crystal, case, theory, remark, "ΔEB(Ga 1s, initial state) with respect to the pristine-film Ga average [eV]", change in the atom's initial-state Ga 1s binding energy on introducing the defect [eV]
reduced-density amorphous InGaZnO4 (ρ = 5.24 g cm⁻³), "Ga atom (bonded to 4 O; 3.84 Å from the defect) at interstitial H (charge -1; as a hydroxyl; nearest metals Zn at 2.5 Å, In at 2.7 Å, In at 2.7 Å, Zn at 3.1 Å and In at 3.3 Å)", r²SCAN, "not checked against measurements; a learned potential made the glass; it may ionize in a larger cell; metals trap two of the electrons, and in HSE06 such forms are almost never as stable as charge +1; includes a lasting rearrangement of the glass; without the cell's charged background, about 0.2 eV higher per unit of positive charge; with the core hole its sign may differ", -0.21, -0.11